HSE06 on r2SCAN geometries run on amorphous 1:1:2 indium-gallium-zinc oxide, Zn atom (neighbours O at 1.88, 1.93 and 2.26 Å; H at 1.67 and 1.69 Å; nearest metal Ga at 2.78 Å; 1.67 Å from the defect) at an O vacancy holding two H (charge +1; as two H on metals; the missing O was bonded to 1 In and 3 Zn; nearest metals Zn at 1.8 Å, Zn at 2.1 Å, In at 2.1 Å, Zn at 2.6 Å and Zn at 3.5 Å) (remark: a learned potential made the glass; the isotropic part lacks core polarization; this form is never the stable one in HSE06) finished: isotropic ⁶⁷Zn hyperfine coupling = -74.2 MHz, principal ⁶⁷Zn hyperfine value (smallest in size) = -61.4 MHz, principal ⁶⁷Zn hyperfine value (middle in size) = -67.7 MHz, principal ⁶⁷Zn hyperfine value (largest in size) = -93.5 MHz
RPBE ΔSCF on r2SCAN+rVV10 geometries run on (2×2)-O/Ru(0001) (0.25 ML, hcp hollow), C atom (bonded to 3 H and C) of intact adsorbed EtSH, coverage 0.99 per nm² (remark: not checked against measurements) finished: core-level C 1s binding-energy shift (relative to C bonded to 3 H and C in gaseous EtSH, after adding the adsorbate-free surface's work function) = -1.04 eV
HSE06 on r2SCAN geometries run on cadmium monosulfide (P63mc), (0001) intrinsic stacking fault with ...ABABCBCB... stacking, under 3% tensile strain along the plane's normal, counting the work against that constant stress, repeated every 52 Å (remark: not checked against measurements) finished: calculated band gap narrowing = 0.006 eV, valence band edge relative to the perfect crystal's = 0.002 eV, conduction band edge relative to the perfect crystal's = -0.005 eV, calculated band gap without the fault = 2.052 eV
B2GP-PLYP-D3(BJ)//ωB97X-D3(BJ) run on the gas-phase dissociative electron attachment e⁻ + SnMe3(O2CH) → SnMe3 + O2CH⁻ (remark: not checked against measurements) finished: thermochemical threshold energy at 0 K = 0.82 eV